DFT results

Formula	Symmetry	Method	ΔH_f [eV/atom]	experiment
CsNi3Se2S2	P-3m1	PBE	-0.55	-
Fe4O3(PO4)2	P-1	PBE	-1.68	-
Pb4Cu3MnO12	R3	r2SCAN	-1.03	-
brucite Mg(OH)2	-	r2SCAN+D3	-1.90	formation enthalpy = -924.54 kJ/mol (298.15 K)